{"formula": "gaseous HfCl(OEt)⁻", "case": "anion of: chloro(ethoxo)hafnium", "xc": "ωB97M-V//ωB97X-D3(BJ)", "ground-state spin multiplicity (2S + 1)": 2}
{"formula": "α-cristobalite SiO2(101) slab with single (Q3) silanols at a coverage of 4.9 nm⁻²", "case": "O atom (in C2H8AlHfO3; bonded to H, Al and Hf) of the adsorbed product of the step Hf-O-H* + AlMe3 → Hf-O-AlMe2* + CH4 (earlier: HfCl4 binds at O-H and loses Cl as HCl, then H2O replaces the grafted group's Cl with OH, releasing HCl (three times)), coverage 0.61 per nm²", "xc": "PBEsol ΔSCF on r2SCAN+rVV10 geometries", "remark": "not checked against measurements; the product may have lower forms", "O 1s core-level shift with respect to O bound to 2 H atoms in gaseous H2O [eV]": -1.11}